DFT results

We ran rev-vdW-DF2 on rhombohedral aluminum selenide Al₃Se₄ in R3̄m and found that its volume is 21.3 Å³ per atom. We ran r2SCAN meta-GGA on trigonal calcium manganese phosphide CaMn₂P₂ in P3̄m1 (remark: doubtful) and found that its volume is 17.7 Å³ per atom. We ran AM05 on tetragonal Ti-Fe-Rh compound Ti₄FeRh in P4/mmm and found that its volume is 14.3 Å³ per atom. When NiAg in Pmma is calculated with EAM (force field), the volume is 14.5 Å³ per atom.